Within r2SCAN+rVV10 (on a learned potential's structures, which DFT didn't relax again where its forces were small, with any size correction from that potential's own relaxations), rock-salt titanium monocarbide (space group Fm-3m, cubic) (ion: Cu, by: interstitial, directions: 1) is found to have a migration energy of interstitial copper of 1.74 eV.